Calculated properties

DFT-LDA gives Hf1 Pt5 Sn1 (P4/mmm) a net magnetic moment μ of 0.00 Bohr magnetons per atom.
HSE06 hybrid DFT gives AgIn8Ga7Al16O48 (P1) a net magnetic moment μ of 0.00 Bohr magnetons per atom.
r2SCAN meta-GGA gives Ca1 P1 Rh2 Zn1 (P4/nmm) a net magnetic moment μ of 0.00 Bohr magnetons per atom.
r2SCAN meta-GGA gives Cu1 Ir2 La3 (Pnma) a net magnetic moment μ of 0.00 Bohr magnetons per atom.
r2SCAN+rVV10 gives Cs2 Hf1 Se3 (C2/m) a net magnetic moment μ of 0.00 Bohr magnetons per atom.
r2SCAN meta-GGA predicts that As4 Ni3 Rh1 Se4 (P1) has a net magnetic moment μ of 0.00 Bohr magnetons per atom.
r2SCAN meta-GGA predicts that As1 Cr1 Nb10 Te15 V1 (Pm) has a net magnetic moment μ of 0.09 Bohr magnetons per atom.
r2SCAN meta-GGA gives Ge1 Mg1 Ni2 (Fm3̄m) a net magnetic moment μ of 0.00 Bohr magnetons per atom.
HSEsol predicts that Ba3 H2 Lu2 O5 (P4/nmm) has a net magnetic moment μ of 0.00 Bohr magnetons per atom.
r2SCAN meta-GGA predicts that Ag1 Au1 Ti6 (Pm3̄) has a net magnetic moment μ of 0.00 Bohr magnetons per atom.
r2SCAN meta-GGA predicts that NaSiBO4 (I-4) has a net magnetic moment μ of 0.00 Bohr magnetons per atom.
HSE06 hybrid DFT predicts that B2 Hf1 O6 Sr1 (R3̄) has a net magnetic moment μ of 0.00 Bohr magnetons per atom.
HSE06 hybrid DFT predicts that stannite copper zinc germanium selenide has a net magnetic moment μ of 0.00 Bohr magnetons per atom.
r2SCAN+rVV10 predicts that Bi4 Na2 Se2 Y5 (R3̄m) has a net magnetic moment μ of 0.00 Bohr magnetons per atom.
HSE06+D3 gives Be1 Cd2 Te4 Zn1 (I4̄2m) a net magnetic moment μ of 0.00 Bohr magnetons per atom.
r2SCAN meta-GGA gives As8 Ni8 W1 Zr7 (Pm) a net magnetic moment μ of 0.00 Bohr magnetons per atom.
r2SCAN+rVV10 predicts that Bi8 Cs1 W60 Zr8 (Cmmm) has a net magnetic moment μ of 0.00 Bohr magnetons per atom.
r2SCAN+rVV10 gives arsenic trioxide (As₄O₆) (P6₃/mmc) a net magnetic moment μ of 0.00 Bohr magnetons per atom.
r2SCAN+rVV10 predicts that Ge24 K2 Li4 P24 Sr1 (P4/m) has a net magnetic moment μ of 0.00 Bohr magnetons per atom.
r2SCANh gives Ga1 O32 Ra1 Sc15 Zn7 (Cm) a net magnetic moment μ of 0.00 Bohr magnetons per atom.
r2SCAN meta-GGA gives O6 Ti3 Y1 (P1̄) a net magnetic moment μ of 0.00 Bohr magnetons per atom.
r2SCAN meta-GGA gives M-fergusonite samarium niobate (remark: 4f moments left out) a net magnetic moment μ of 0.00 Bohr magnetons per atom.
r2SCAN meta-GGA predicts that Cr17 Fe1 Si36 (P4/mmm) (remark: the magnetic order is undecided) has a net magnetic moment μ of 0.03 Bohr magnetons per atom.
r2SCAN meta-GGA predicts that Al2 O5 Si1 (C2/m) has a net magnetic moment μ of 0.00 Bohr magnetons per atom.
r2SCAN+rVV10 gives F1 Ge1 Nb1 O3 (P2₁/c) a net magnetic moment μ of 0.00 Bohr magnetons per atom.
r2SCAN meta-GGA gives Ba1 O6 Sr1 Ta1 Y1 (Pc) a net magnetic moment μ of 0.00 Bohr magnetons per atom.
r2SCAN+U gives As2 Fe1 Ga1 O8 (C2/m) a net magnetic moment μ of 0.00 Bohr magnetons per atom.
r2SCAN meta-GGA predicts that Sb1 Ta2 (P4/nmm) has a net magnetic moment μ of 0.00 Bohr magnetons per atom.
r2SCAN+rVV10 predicts that Mg3 Se1 Si1 (R3̄m) has a net magnetic moment μ of 0.00 Bohr magnetons per atom.
r2SCAN+rVV10 predicts that Ba2 H4 Pt1 (I4/mmm) has a net magnetic moment μ of 0.00 Bohr magnetons per atom.
r2SCAN+rVV10 gives In3 Mg1 (Pm3̄m) a net magnetic moment μ of 0.00 Bohr magnetons per atom.
r2SCAN meta-GGA predicts that La1 O6 Sr2 Ta1 (Pc) has a net magnetic moment μ of 0.00 Bohr magnetons per atom.